First-principles data

DFT-PBE predicts that the (001) surface of KSbS2 (C2/c) (14.8 Å film) has a specific surface energy of 0.13 J m-2.
DFT-PBEsol predicts that SrCuSb (11-20) (P63/mmc, No. 194) (4.5-Å-thick slab) has a specific surface energy of 0.83 J m-2.